According to r2SCAN shifted to the HSE06 gap, AgBi2F8 (#12) has a calculated onset–gap separation (E_onset − E_gap) of 0.08 eV, a direct optical absorption onset E_onset at 10 μm⁻¹ of 2.26 eV, a direct optical absorption coefficient α at λ = 589 nm of 0.00 per μm and an ideal solar cell efficiency η (thickness L = 0.5 μm, direct absorption) of 17.0 %.